Calculated properties

Within PET-OMat-S (machine-learned potential), Au1 In1 Ni1 Pd1 in P3m1, no. 156 is found to have a formation enthalpy of 0.09 eV atom⁻¹. Within r²SCAN, Ga1 In2 Sb3 in P3m1, no. 156 (remark: doubtful: it includes the strain energy of another functional's geometry) is found to have a formation enthalpy of -0.21 eV atom⁻¹. K1 La1 O6 Ru2 in P4/mmm, no. 123 was studied in MACE-MPA-0 (machine-learned potential), where its formation enthalpy equals -1.84 eV atom⁻¹. Within GGA-PBE, Ce1 Cu2 P4 Y1 Zn2 in Pm, no. 6 (1 + 1 superlattice) is found to have a formation enthalpy of -0.77 eV atom⁻¹. Within GGA-PBE, MnP-type PdSi in Pnma, no. 62 is found to have a formation enthalpy of -0.52 eV atom⁻¹. As measured, it has a formation enthalpy of -57.7 kJ/mol (298 K). Within MACE-MPA-0 (machine-learned potential), P1 Sn1 in P-3m1, no. 164 (remark: doubtful: it relaxed to a cell whose proportions differ from the given one's by over 8%) is found to have a formation enthalpy of -0.01 eV atom⁻¹. ordered MgS0.5Te0.5 in R3m, no. 160 was studied in PBE+D3(BJ) (remark: doubtful: it includes the strain energy of another functional's geometry), where its formation enthalpy equals -1.10 eV atom⁻¹. Within PET-OMAD-S (machine-learned potential), Ge4 Mo1 Si4 W1 Zr2 in Pmm2, no. 25 (1 + 1 superlattice) is found to have a formation enthalpy of -0.35 eV atom⁻¹. Hf1 Mo1 N4 Zr2 in Cm, no. 8 was studied in r²SCAN, where its formation enthalpy equals -1.32 eV atom⁻¹. Ga1 In2 N3 in P3m1, no. 156 was studied in rSCAN (remark: doubtful: it includes the strain energy of another functional's geometry), where its formation enthalpy equals -0.20 eV atom⁻¹. S3 Sn1 Te1 Zr1 in P1, no. 1 (1 + 1 superlattice) was studied in GGA-PBEsol, where its formation enthalpy equals -0.60 eV atom⁻¹. Within optB86b-vdW, Fe1 Ge2 Mn1 Ni2 in P-6m2, no. 187 (2 + 2 superlattice) is found to have a formation enthalpy of -0.19 eV atom⁻¹. Within LDA, N6 Nb1 Ta4 V1 in P-6, no. 174 (2 + 2 superlattice) (remark: doubtful: it includes the strain energy of another functional's geometry) is found to have a formation enthalpy of -1.51 eV atom⁻¹. Pb2 Pt3 S1 Te1 in R3m, no. 160 was studied in SCAN (remark: doubtful: it includes the strain energy of another functional's geometry), where its formation enthalpy equals -0.32 eV atom⁻¹. Within GGA-PBE, LiAlS2 in P3m1 is found to have a formation enthalpy of -1.14 eV atom⁻¹. Within LDA, S2 Se1 Sn2 Te1 in P3m1, no. 156 (1 + 1 superlattice) (remark: doubtful: it includes the strain energy of another functional's geometry) is found to have a formation enthalpy of -0.30 eV atom⁻¹.